{"formula": "AlRu", "sg": "Pm-3m", "case": "C atoms randomly occupying interstitial sites, 11.8 per 100 lattice sites", "xc": "PBEsol", "electronic density of states at the Fermi energy, N(E_F) [states/(eV atom)]": 0.33}
{"formula": "Ta", "sg": "Im-3m", "case": "randomly distributed substitutional Si on Ta sites, 3.0 per 100 lattice sites", "xc": "PBEsol", "electronic density of states at the Fermi energy, N(E_F) [states/(eV atom)]": 1.2}
{"formula": "TiN", "sg": "Fm-3m", "case": "freestanding nanowire (growth direction [100], diameter 0.83 nm), 24 atoms per repeat, as Ti12N12", "xc": "PBEsol on rescaled r2SCAN geometries", "electronic density of states at the Fermi energy, N(E_F) [states/(eV atom)]": 0.349}
{"formula": "AlIr", "sg": "Pm-3m", "case": "unsupported (110) film with a thickness of 0.64 nm, made, 3 atomic layers, with 7.9 H atoms/nm² adsorbed in an ordered layer on the top face", "xc": "PBEsol on rescaled r2SCAN geometries", "Fermi-level DOS normalized per conductor atom [states/(eV atom)]": 0.546}
{"formula": "AlAu", "sg": "P21/m", "case": "randomly distributed substitutional Au on Al sites, 6.0 per 100 lattice sites, or 12% of the Al sites", "xc": "r2SCAN on PBEsol geometries", "remark": "the perfect host distorts too; a cell changed shape, which a film might not allow", "electronic density of states at the Fermi energy, N(E_F) [states/(eV atom)]": 0.21}
{"formula": "MoSi2", "sg": "I4/mmm", "case": "unsupported (101) film with a thickness of 2.96 nm, made, 30 atomic layers, both faces Si-terminated and cut 0.99 Å above the next Mo layer", "xc": "r2SCAN", "electronic density of states at the Fermi energy, N(E_F) [states/(eV atom)]": 0.220}
{"formula": "WSi2", "sg": "I4/mmm", "case": "freestanding nanowire (growth direction [110], diameter 0.95 nm), 24 atoms per repeat, as W8Si16", "xc": "PBEsol on rescaled r2SCAN geometries", "remark": "partly reconstructed from the ideal cut", "electronic density of states at the Fermi energy, N(E_F) [states/(eV atom)]": 0.335}
{"formula": "Al3Lu", "sg": "Pm-3m", "case": "antisite disorder, long-range order parameter 0.00, where 1 is ordered and 0 random", "xc": "r2SCAN on PBEsol geometries", "remark": "the lattice partly rebuilt itself on relaxing; a cell changed shape, which a film might not allow", "electronic density of states at the Fermi energy, N(E_F) [states/(eV atom)]": 0.44, "E − E_perfect per atom [eV per atom]": 0.220}
{"formula": "AlNi", "sg": "Pm-3m", "case": "random vacancies on the Ni sublattice, 6.1 per 100 lattice sites, or 12% of the Ni sites", "xc": "LDA on PBEsol geometries", "electronic density of states at the Fermi energy, N(E_F) [states/(eV atom)]": 0.38}
{"formula": "NiSi2", "sg": "Fm-3m", "case": "randomly placed interstitial C atoms, 2.9 per 100 lattice sites", "xc": "PBEsol", "remark": "many defects may have changed form on relaxing", "electronic density of states at the Fermi energy, N(E_F) [states/(eV atom)]": 0.28}
{"formula": "Co", "sg": "Fm-3m", "case": "unsupported (100) film with a thickness of 1.73 nm, made, 10 atomic layers", "xc": "RPBE on rescaled PBEsol geometries", "electronic density of states at the Fermi energy, N(E_F) [states/(eV atom)]": 1.22}
{"formula": "Ir", "sg": "Fm-3m", "case": "unsupported (100) film with a thickness of 1.16 nm, made, 6 atomic layers, with 6.7 F atoms/nm² adsorbed in an ordered layer on the top face", "xc": "PBEsol + non-self-consistent spin-orbit coupling on rescaled r2SCAN geometries", "Fermi-level DOS normalized per conductor atom [states/(eV atom)]": 0.960}
{"formula": "ZrN", "sg": "Fm-3m", "case": "randomly placed Zr vacancies, 2.9 per 100 lattice sites, or 6% of the Zr sites", "xc": "r2SCAN on PBEsol geometries", "electronic density of states at the Fermi energy, N(E_F) [states/(eV atom)]": 0.29}
{"formula": "RhSi", "sg": "P213", "case": "randomly distributed substitutional Rh on Si sites, 6.2 per 100 lattice sites, or 12% of the Si sites", "xc": "LDA on PBEsol geometries", "electronic density of states at the Fermi energy, N(E_F) [states/(eV atom)]": 0.50}
{"formula": "Mo", "sg": "Im-3m", "case": "freestanding nanowire (growth direction [111], diameter 1.64 nm), 37 atoms per repeat", "xc": "RPBE on rescaled r2SCAN geometries", "electronic density of states at the Fermi energy, N(E_F) [states/(eV atom)]": 0.851}
{"formula": "AlPt", "sg": "P213", "case": "unsupported (111) film with a thickness of 0.56 nm, made, 8 atomic layers, unlike faces with the top one Pt-terminated and cut 0.87 Å above the next Al layer", "xc": "PBEsol + non-self-consistent spin-orbit coupling on rescaled r2SCAN geometries", "electronic density of states at the Fermi energy, N(E_F) [states/(eV atom)]": 0.466}
{"formula": "TiSi2", "sg": "Fddd", "case": "N atoms randomly occupying interstitial sites, 2.9 per 100 lattice sites", "xc": "LDA on PBEsol geometries", "electronic density of states at the Fermi energy, N(E_F) [states/(eV atom)]": 0.35}
{"formula": "Al2Cu", "sg": "I4/mcm", "case": "freestanding nanowire (growth direction [110], diameter 0.62 nm), 18 atoms per repeat, as Al12Cu6", "xc": "PBEsol on rescaled r2SCAN geometries", "remark": "run without spin, though it may be magnetic", "electronic density of states at the Fermi energy, N(E_F) [states/(eV atom)]": 0.645}
{"formula": "TaC", "sg": "Fm-3m", "case": "randomly distributed substitutional Cl on C sites, 5.8 per 100 lattice sites, or 12% of the C sites", "xc": "PBEsol", "electronic density of states at the Fermi energy, N(E_F) [states/(eV atom)]": 0.34}
{"formula": "CoSi2", "sg": "Fm-3m", "case": "randomly distributed substitutional C on Si sites, 2.9 per 100 lattice sites, or 4% of the Si sites", "xc": "PBEsol", "remark": "many defects may have changed form on relaxing", "electronic density of states at the Fermi energy, N(E_F) [states/(eV atom)]": 0.32}
{"formula": "HfSi with an amorphous structure", "case": "melt-quenched", "xc": "r2SCAN on PBEsol geometries", "remark": "a learned potential made the glass", "D(E_F) [states/(eV atom)]": 0.46, "energy above the Pnma crystal [eV/atom]": 0.356}
{"formula": "CoSi", "sg": "P213", "case": "randomly distributed substitutional Co on Si sites, 6.2 per 100 lattice sites, or 12% of the Si sites, begun with parallel moments", "xc": "PBEsol", "electronic density of states at the Fermi energy, N(E_F) [states/(eV atom)]": 0.73}
{"formula": "NiSi", "sg": "Pnma", "case": "unsupported (001) film with a thickness of 1.11 nm, made, 16 atomic layers, both faces Si-terminated and cut 0.59 Å above the next Ni layer", "xc": "r2SCAN", "electronic density of states at the Fermi energy, N(E_F) [states/(eV atom)]": 0.378}
{"formula": "NbAs", "sg": "I41md", "case": "free-standing 0.45 nm thick (112) film, 4 atomic layers, unlike faces with the top one Nb-terminated", "xc": "PBEsol + non-self-consistent spin-orbit coupling on rescaled r2SCAN geometries", "smeared DOS at E_F (Fermi level inside the gap) [states/(eV atom)]": 0.0934}